Simulation summary

Calculations on defect complex of an oxygen vacancy and an added nitrogen atom near the a-HfO<sub>2</sub>/a-In<sub>2</sub>O<sub>3</sub> heterointerface (0.0 Å deep in a-HfO<sub>2</sub>, measured from interface 1) with DFT-HSE06 (remark: one site in one model; a lower state of another sort isn't counted; a lower structure may be missing; the defect moves or rebonds away from this site; includes a wider rearrangement of the stack; its depth differs with its charge; not checked against measurements) yield a passivation reaction energy referenced to N<sub>2</sub> molecules, with the Fermi level at mid-gap of amorphous In<sub>2</sub>O<sub>3</sub> (negative = exothermic) of 0.81 eV and a reaction energy of passivation by NH<sub>3</sub> with release of 3/2 H<sub>2</sub>, Fermi level at midgap of amorphous In<sub>2</sub>O<sub>3</sub> (negative = exothermic) of 1.92 eV.

With PBEsol ΔSCF on r²SCAN+rVV10 geometries, we obtain for a surface Zr atom (bonded to 6 O, and to Cl of the adsorbate; 1.5 Å below the adsorbate-free surface's top heavy atom; one of 2 alike) beside intact adsorbed AlCl3 on ZrO<sub>2</sub>(-111) (monoclinic, hydroxylated, bridging OH at 4.5 nm⁻²) (θ = 0.75 nm⁻²) (remark: its lab check passed, but had no case like this; its calibration, in a metal, may not carry over; a bond of the surface opens; less sure for a transition metal in a compound) a binding energy E<sub>b</sub> of the zirconium 3d5/2 level with respect to the vacuum level of the surface without adsorbates (calibrated to one measured line) of 185.83 eV.

With DFT-r2SCAN, we obtain for an O atom (bonded to 3 In and 1 Zn; 3.30 Å from the defect) at interstitial H (charge +1; as a hydroxyl; nearest metals Zn at 2.5 Å, In at 2.7 Å, In at 2.8 Å, In at 2.8 Å and In at 3.4 Å) in In-Ga-Zn oxide (amorphous, 10:1:1 metal atomic ratio) (remark: not checked against measurements; a learned potential made the glass; without the cell's charged background, about 0.2 eV higher per unit of positive charge; with the core hole its sign may differ) an initial-state chemical shift of the O 1s binding energy from its mean in the defect-free film of 0.06 eV and an initial-state O 1s core-level binding energy shift relative to the same atom in the defect-free structure of -0.04 eV.

With DFT-r2SCAN, we obtain for V_O defect in amorphous In-Ga-Zn oxide, In/Ga/Zn = 2/1/3 (site-averaged) (remark: a learned potential made the glass; not checked against measurements) an E<sub>m</sub>,min for one vacancy hop, q = +2 of 0.57 eV.

Calculations on C<sub>O</sub>–Hf<sub>Al</sub> in α-Al<sub>2</sub>O<sub>3</sub> (lowest-energy configuration for each charge state) with DFT-HSE06 (remark: not checked against measurements) yield a ΔE<sub>form</sub> at ε<sub>vol</sub> = -1.5% (hydrostatic), q = -1, E<sub>F</sub> at VBM of 425 meV, a ΔE<sub>form</sub> at ε<sub>vol</sub> = +1.5% (hydrostatic), q = -1, E<sub>F</sub> at VBM of -416 meV, an E<sub>form</sub>(ε<sub>biax</sub> = -2%) − E<sub>form</sub>(ε<sub>biax</sub> = 0), (001) plane, q = -1, E<sub>F</sub> = E<sub>V</sub> of 934 meV, an E<sub>form</sub>(ε<sub>biax</sub> = +2%) − E<sub>form</sub>(ε<sub>biax</sub> = 0), (001) plane, q = -1, E<sub>F</sub> = E<sub>V</sub> of -1097 meV, a strain-induced shift in formation energy for the lowest-energy defect orientation, uniaxial stress along [100], -1% strain, q = -1, E<sub>F</sub> = E<sub>VBM</sub> of 153 meV and a strain-induced shift in formation energy for the lowest-energy defect orientation, uniaxial stress along [100], +1% strain, q = -1, E<sub>F</sub> = E<sub>VBM</sub> of -204 meV.

Calculations on the reaction Rh(acac)(cod)* → Rh(cod)* + acac* on Rh(100) (acac: acetylacetonate, cod: 1,5-cyclooctadiene) with harmonic transition-state theory on optB88-vdW//rev-vdW-DF2 (remark: the same calculation in rev-vdW-DF2 missed its lab check on barriers) yield a log10(k<sub>1</sub>/s⁻¹), forward step, T = 200 °C of 8.6, a log10(k<sub>1</sub>/s⁻¹), forward step, T = 300 °C of 9.5, a log10(k<sub>1</sub>/s⁻¹), forward step, T = 400 °C of 10.1, a log10 of the reverse reaction rate per site in s⁻¹ at unit coverages and 300 °C of 5.9 and a log10 of the reaction probability per gas-surface collision at 300 °C of 0.0.

Calculations on B<sub>Al</sub>–Sc<sub>Al</sub> in wurtzite AlN [#186] (charge -1, spin 1/2, about C1 symmetry, nucleus: N with 1 B at 1.55 Å, 2 Al at 1.91 to 1.93 Å and 1 Sc at 2.11 Å, 2.11 Å from the atom with the most spin) with PBEsol on HSE06 geometries yield a ¹⁴N Fermi contact hyperfine constant of 25.3 MHz, a nitrogen-14 anisotropic hyperfine parameter (A∥ − a)/2 of 1.45 MHz, a ¹⁴N NQCC of -1.58 MHz and a site spin magnetisation (Voronoi-cell integration) of 0.047 electrons.

With DFT-r2SCAN, we obtain for the P<sub>S</sub> defect in zincblende ZnS (μ<sub>tot</sub>(q = +1) = 0 μB, μ<sub>tot</sub>(q = 0) = 1 μB) (remark: the spin is unsure; one charge would lose its carrier to a band; this method missed its lab check) a charge-state transition level (+/0) referenced to the VBM of -0.17 eV and a donor ionization energy (+/0) of 2.88 eV.

Calculations on a C atom (bonded to H and 2 C, and to Ir of the surface; one of 4 alike) of intact adsorbed benzotriazole on pristine Ir(111) (θ = 0.98 nm⁻²) with PBEsol ΔSCF on r²SCAN+rVV10 geometries (remark: not checked against measurements) yield a core-level C 1s binding-energy shift (relative to C bonded to H and 2 C in gaseous benzotriazole, a mean over 4 such atoms, after adding the adsorbate-free surface's work function) of -0.55 eV.

Calculations on gold diffusion by exchange with a vacancy in hexagonal TaB<sub>2</sub> [#191] (substituting for Ta, as a complex with a vacant Ta site) with optB86b-vdW on r²SCAN geometries (remark: the same calculation in r2SCAN missed its lab check) yield an activation energy for diffusion with a frozen-in vacancy concentration of 4.57 eV.

With LAK on r²SCAN geometries, we obtain for an O atom (bonded to 1 In, 1 Ga and 2 Zn; 2.51 Å from the defect) at an O vacancy (charge +2; the missing O was bonded to 1 In, 1 Ga and 2 Zn; nearest metals Zn at 1.9 Å, Zn at 2.2 Å, Ga at 2.4 Å, In at 2.6 Å and Zn at 3.1 Å) in In-Ga-Zn oxide (amorphous, 5:1:6 metal atomic ratio) (remark: such values missed their lab check; a learned potential made the glass; the sign means little, as η is near 1) a ¹⁷O QCC (C_Q) of -3.42 MHz.

With harmonic transition-state theory on r²SCAN+rVV10//rev-vdW-DF2, we obtain for the reaction CuO(cod)* → CuO* + cod* on Cu(111) (cod: 1,5-cyclooctadiene) (remark: the same calculation in rev-vdW-DF2 missed its lab check on barriers; the saddle has no imaginary mode on a rigid slab) a log10(k<sub>1</sub>/s⁻¹), forward step, T = 200 °C of 0.6, a log10(k<sub>1</sub>/s⁻¹), forward step, T = 300 °C of 2.8, a log10(k<sub>1</sub>/s⁻¹), forward step, T = 400 °C of 4.4 and a log10 of the reverse reaction rate per site in s⁻¹ at unit coverages and 300 °C of 12.3.

Calculations on gaseous Ru(allyl)Br (name: (allyl)bromoruthenium) with G0W0@ωB97X-D3(BJ)//ωB97X-D3(BJ) (remark: not checked against measurements) yield an IE of occupied level 7, numbered from the top with degenerate levels merged of 10.1 eV, an IE of occupied level 8, numbered from the top with degenerate levels merged of 10.4 eV, an IE of occupied level 9, numbered from the top with degenerate levels merged of 10.6 eV, an IE of occupied level 10, numbered from the top with degenerate levels merged of 10.9 eV, an IE of occupied level 11, numbered from the top with degenerate levels merged of 10.9 eV and an IE of occupied level 12, numbered from the top with degenerate levels merged of 11.4 eV.

With r²SCAN+rVV10, we obtain for CHF<sub>3</sub> on clean GaAs(110) (0.74 intact molecules per nm²) a deformation energy of the substrate of 0.01 eV, an E<sub>def</sub>(adsorbate) of 0.01 eV, an interaction energy of the strained adsorbate and surface in the distortion/interaction analysis of -0.32 eV, a nonlocal dispersion component of E<sub>ads</sub> of -0.15 eV, a ZPE change on adsorption of 0.01 eV and a highest harmonic vibrational frequency of the adsorbate of 3121 1/cm.

With HSE06 ΔSCF on r²SCAN+rVV10 geometries, we obtain for a C atom (bonded to 3 H and C) of intact adsorbed EtSH on amorphous Ta2O5 with 4.7 OH per nm² (coverage 0.79 per nm²) (remark: not checked against measurements; one small patch, and a learned potential made the glass; the surface is metastable, as it has a lower form) a C 1s BE shift referenced to C with 3 H and one C as bonded neighbours in ethanethiol vapour of -1.26 eV.

Calculations on an α-In<sub>2</sub>Se<sub>3</sub>-type monolayer of In<sub>2</sub>Se<sub>2</sub>Te (Se-In-Te-In-Se from the bottom) (clamped-lattice coherent switching out of the fourfold-below, sixfold-above state, path coordinate s taken over all atoms) with r²SCAN+rVV10 (remark: not checked against measurements) yield an energy with respect to the initial configuration at s = 2.07 Å of -27.8 meV per 5-atom cell, an energy with respect to the initial configuration at s = 2.39 Å of -46.2 meV per 5-atom cell and an energy with respect to the initial configuration at s = 2.63 Å of -52.3 meV per 5-atom cell.